Calculated properties

compound; system; method; result
the reactant complex of the gas-phase ligand exchange Ir(C2H4)2Cp + AlCl3 → Ir(C2H4)2Cl + AlCpCl2; singlet; ωB97X-D3(BJ); "r_Ir–C (bond cleaved in the reaction) 2.20 Å; Ir-C MBO (bond broken on reaction) 2.15; r_Al–Cl (bond cleaved in the reaction) 2.16 Å; Al-Cl MBO (bond broken on reaction) 1.03; d(Ir–Cl) for the bond formed by the reaction 3.76 Å; Ir–Cl Mayer BO (bond made in the reaction) 0.02"
the product complex of the gas-phase protolysis Ir(CH2CHCH2)(CO)3 + HCl → IrCl(CO)3 + CH3CHCH2; singlet; ωB97X-D3(BJ); "r_Ir–C (bond cleaved in the reaction) 2.15 Å; Ir-C MBO (bond broken on reaction) 1.25; r_H–Cl (bond cleaved in the reaction) 3.67 Å; H-Cl MBO (bond broken on reaction) 0.00; d(Ir–Cl) for the bond formed by the reaction 2.39 Å; Ir–Cl Mayer BO (bond made in the reaction) 0.70"
product complex of the gas-phase ligand exchange Ir(EtCp)(cod) + Al(CH3)3 → Ir(CH3)(cod) + Al(EtCp)(CH3)2; "singlet; cod: 1,5-cyclooctadiene"; ωB97X-D3(BJ); "r_Ir–C (bond cleaved in the reaction) 2.30 Å; Ir-C MBO (bond broken on reaction) 0.88; r_Al–C (bond cleaved in the reaction) 2.91 Å; Al-C MBO (bond broken on reaction) 0.07; d(Ir–C) for the bond formed by the reaction 2.08 Å; Ir–C Mayer BO (bond made in the reaction) 1.04"
transition state of the gas-phase ligand exchange Ir(MeCp)(chd) + AlH3 → IrH(chd) + AlH2(MeCp); "singlet path, step 1 of 2; chd: 1,3-cyclohexadiene"; ωB97X-D3(BJ); "r_Ir–C (bond cleaved in the reaction) 2.17 Å; Ir-C MBO (bond broken on reaction) 1.52; r_Al–H (bond cleaved in the reaction) 1.62 Å; Al-H MBO (bond broken on reaction) 0.80; d(Ir–H) for the bond formed by the reaction 2.36 Å; Ir–H Mayer BO (bond made in the reaction) 0.12"